According to HSE06, a (100)-oriented surface of La4As2O3S6 (space group Iba2, orthorhombic) (outermost layer As (out of AsS), subsurface S, S, S (out of AsS) and La, from the bulk band edges) has an E_vac − E_VBM of 5.43 eV.
According to r2SCAN+rVV10, MnS2 (space group P-3m1) has a layer exfoliation energy of 19.5 meV/Å², a per-atom exfoliation energy of 62 meV per atom, a monolayer ionization energy of 5.93 eV, a monolayer electron affinity χ of 5.33 eV and a layer height h from lowest to highest nucleus of 2.70 Å.
According to r2SCAN+rVV10 with HSE06 band edges, C on P's site in monoclinic GeP (space group C2/m) (site 4i at 0.34 0 0.32) has a full width at half maximum of the emission band at 300 K for electron capture at charge 0 of 0.24 eV.
According to HSE06, the (10-12) surface of NiAs2O6 (space group P-31m) (ending in O over As, from the bulk band edges) has an E_vac − E_VBM of 9.10 eV.
According to r2SCAN, a (110)-oriented surface of Zn3(BO3)2 (trizinc diborate) (space group P-1, triclinic) (outermost layer ZnO, subsurface Zn2O3, from the bulk band edges) has a CBM depth below vacuum of 3.63 eV.
At the r2SCAN level, a (021)-oriented surface of CuBSe2 (space group C2/m, monoclinic) (outermost layer B, subsurface Se) shows an azimuthally averaged tensile surface stress of 0.9 N/m.
According to r2SCAN with HSE06 band edges, a silver-on-lanthanum substitution in hexagonal lanthanum(III) oxide (remark: further charges may be stable) has an E(0/2+) - E_VBM of 1.19 eV, an E_CBM - E(0/2+) of 4.10 eV, an E(2-/0) - E_VBM of 1.78 eV, an E_CBM - E(2-/0) of 3.51 eV, an E(4-/2-) - E_VBM of 4.93 eV and an E_CBM - E(4-/2-) of 0.36 eV.
At the HSE06 level, an indium-on-zinc substitution complexed with a zinc vacancy in wurtzite zinc monoxide (remark: shallow levels aren't counted) shows a most positive stable charge state of 1 e and a most negative stable charge state of -1 e.